Simulation summary

orthorhombic TiIr5 (Cmmm) by optPBE-vdW → density of electronic states g(E) within roughly 0.2 eV on either side of the Fermi level 0.831 states/eV per atom
hexagonal SrPd2Ga(10-10) slab (P6_3/mmc), 3.8-Å-thick slab by DFT-PBEsol → density of electronic states g(E) within roughly 0.2 eV on either side of the Fermi level 0.553 states/eV per atom